Computed values

[GGA-PBEsol] MnCuPtAu in No. 47: heat of formation = -0.15 eV/atom
[MACE-MPA-0 (machine-learned potential)] LaRh₂Si₂N in No. 139: heat of formation = -1.18 eV/atom
[SCAN+rVV10] ZnS in No. 180: heat of formation = -0.80 eV/atom [experimental value: ZnS (zincblende, F-43m): formation enthalpy -205 kJ/mol (298 K)]
[r2SCAN+D3(BJ)] CdIn₂SnAs₄ in No. 121 (remark: doubtful: it includes the strain energy of another functional's geometry): heat of formation = -0.28 eV/atom
[r2SCAN+D3(BJ)-ATM] Cd₃Pt₄Zn in No. 139: heat of formation = -0.44 eV/atom
[PET-OMat-S (machine-learned potential)] Zr₃Cu₂ in No. 139: heat of formation = -0.11 eV/atom
[r²SCAN] Mg₂Pb₄TeSSe₄ in No. 12: heat of formation = -0.84 eV/atom
[HSE06] ZnMnSn in No. 129 (remark: not the ground state): heat of formation = -0.03 eV/atom
[GGA-PBEsol] Na₂WO₄ in No. 121: heat of formation = -2.11 eV/atom [experimental value: Na2WO4 (Fd-3m): formation enthalpy -1543.9 kJ/mol, or -2.2859 eV/atom]
[MS2] SrRh₂B₂N in No. 139: heat of formation = -0.71 eV/atom
[LDA] YNi₂GeSb in No. 107: heat of formation = -0.70 eV/atom
[GGA-PBEsol] Ta4Co3 in P6/mmm: heat of formation = -0.21 eV/atom